According to r²SCAN+rVV10, Na2SnGeBr6 in R3 has a closest Ge–Br contact distance of 2.59 Å, a closest Sn–Br contact distance of 2.78 Å and a closest Na–Br contact distance of 2.87 Å.
According to DFT (r2SCAN), V3C2P in P63/mmc has a closest V–C contact distance of 2.03 Å and a closest V–P contact distance of 2.42 Å.
At the DFT (r2SCAN) level, Au6Zn3Ga in P2_1/m shows a closest Au–Ga contact distance of 2.56 Å and a closest Au–Zn contact distance of 2.61 Å.
According to DFT (r2SCAN), ZnSn3(P2O7)2 in P21/c has a closest P–O contact distance of 1.50 Å, a closest Zn–O contact distance of 1.87 Å and a closest Sn–O contact distance of 2.08 Å.
According to r²SCAN+U+rVV10, PbMnO3 in P2/c has a closest Mn–O contact distance of 1.90 Å and a closest Pb–O contact distance of 2.29 Å.
According to DFT (r2SCAN), Ag3Au8In in P2/m has a shortest Au–Au distance of 2.90 Å, a shortest Ag–Ag distance of 2.91 Å and a closest Au–In contact distance of 2.92 Å.
At the DFT (r2SCAN) level, HfZr3W8 in R3m shows a shortest W–W distance of 2.69 Å, a closest Hf–W contact distance of 3.15 Å and a closest Zr–W contact distance of 3.15 Å.
According to r²SCAN+rVV10, Rb2U2Se5 in Cmce has a closest U–Se contact distance of 2.84 Å and a closest Rb–Se contact distance of 3.40 Å.
According to DFT (r2SCAN), BaLa2Cu6 in P6/mmm has a shortest Cu–Cu distance of 2.42 Å, a closest La–Cu contact distance of 3.19 Å and a closest Ba–Cu contact distance of 3.24 Å.
According to r²SCAN+rVV10, CrAt2 in C2/m has a closest Cr–At contact distance of 2.84 Å.
At the DFT (r2SCAN) level, cubic NaNbO3 shows a closest Nb–O contact distance of 1.97 Å and a closest Na–O contact distance of 2.79 Å.
At the DFT (r2SCAN) level, Ti3P-type La3Ge in P4_2/n shows a closest La–Ge contact distance of 3.20 Å.